DFT results

α-cristobalite SiO2(101) with 4.9 single silanols per nm², C atom (in C6H15O6Si; bonded to 3 H and C; one of 3 alike) of the adsorbed product of the step O-Si(OEt)3* + O3 → O-Si(OEt)2(OCHMe-OOOH)* (earlier: Si(OEt)4 binds at O-H and loses OEt as EtOH), coverage 0.61 per nm²
functional: PBEsol ΔSCF on r²SCAN+rVV10 geometries
remark: not checked against measurements; the product may have lower forms
shift in C 1s core-electron binding energy from that of C bonded to 3 H and C in gas-phase Si(OEt)4: 0.28 eV